Computed values

At the r²SCAN level, BiPtS (space group Imma) shows a fraction of incident solar radiation absorbed by a flat surface of 38 % and a visible light transmission (VLT) at 200 nm film thickness of 0.0 %.
According to HSE, monoclinic gallium sesquisulfide has a calculated electronic band gap of 2.98 eV. When Ga2S3 (Cc) is measured, the band gap is 3.2 eV.
At the r²SCAN level, F6LuRb3 (space group P21/c, #14) shows a calculated electronic band gap of 6.03 eV.
According to PBEsol, with HSE06's band energies, wurtzite beryllia (carriers: holes) has a hole density-of-states effective mass (HSE06 bands) of 2.10 m0.
According to GGA-PBEsol, BiTe2 (space group P-3m1, #164) (wavelength: 250, thickness: 10) has a CIELAB b* of 0.00, a CIE 1976 a,b chroma of 0.00, a fraction of incident solar radiation absorbed by a flat surface of 16 %, a visible light transmission (VLT) at 10 nm film thickness of 21 %, a width of the energy window where the principal components of Re ε differ in sign of 0.00 eV and a reflectivity difference ΔR between polarisations at λ = 250 nm of 8 points.
According to HSE, calcite-type scandium orthoborate (space group R-3c, #167) has a calculated smallest direct band-gap energy E_g,dir of 6.30 eV.
At the r²SCAN+rVV10 level, Ag2IrI6 (space group R-3) shows a width of the energy window where the principal components of Re ε differ in sign of 0.00 eV, a CIE 1976 a,b chroma of 4, a L* of 57, a red–green coordinate a* of -1, a CIELAB b* of 3 and a minimum ħω_p over polarizations of 1.35 eV.
According to r²SCAN, Au3Yb7 (space group P63mc, #186) has a volumetric mass density of 10.52 g/cc, an energy relative to competing phases of 0 meV per atom, an energy of cohesion of 3.10 eV atom⁻¹ and a density of states at the Fermi level of 0.84 per eV per atom.
According to r²SCAN, Li2GeS3 (lithium metathiogermanate) (space group Cmc21, #36) has an ion-clamped dielectric constant of 4.37, a lowest optical phonon frequency at Γ of 81 cm^-1, a max. Gamma-point phonon frequency (incl. LO/TO splitting) of 483 cm^-1 and an inverse effective dielectric constant (1/ε_∞ − 1/ε_0) of 0.0865.
At the r²SCAN level, Cu2F3O (space group R-3, #148) shows a total magnetic moment per atom of 0.50 μB per atom.
At the G0W0 with spin-orbit coupling level, aluminogermanate sodalite Al3Ge3ILi4O12 shows a calculated electronic band gap of 6.28 eV.
At the r²SCAN level, Po2Sr (space group I4/mcm, #140) shows a volumetric mass density of 7.30 g/cc, an energy of cohesion of 3.18 eV atom⁻¹ and a density of states at the Fermi level of 0.037 per eV per atom.